Calculated properties

1. amorphous HfO$_{2}$ with 6.7×10¹⁴ OH/cm², reaction O-H* + Hf(OtBu)4 → O-Hf(OtBu)3* + tBuOH (Hf(OtBu)4 = tetrakis(tert-butoxo)hafnium) at a full inhibitor layer of butylphosphonic acid (bound by BuPO3H2 + OH* → PC4H10O3* + H2O; 3.3 per nm²), surface cell area 1.19 nm², p = 10 Pa: transition-state theory on r²SCAN+rVV10 (remark: not checked against measurements; crowded by its periodic images; from a constrained structure, not a true saddle; one patch of a glass that a learned potential made; other bonds change too; the final products' energy is unknown; with estimated vibrations) log10 of the net rate per site in s⁻¹, ignoring competing reactions (150 °C) -78.2, log10 of the net rate per site in s⁻¹, ignoring competing reactions (250 °C) -64.9, log10 of the net rate per site in s⁻¹, ignoring competing reactions (350 °C) -55.8
2. reaction Mo((CH3)3CN)(N(CH3)2)* → Mo(N(CH3)2)* + (CH3)3CN* on Mo/N-terminated β-Mo2N(001): optB88-vdW//rev-vdW-DF2 (remark: this method puts whole depositions too far uphill; the program warned about an electronic state) reaction energy (each species adsorbed separately) 0.94 eV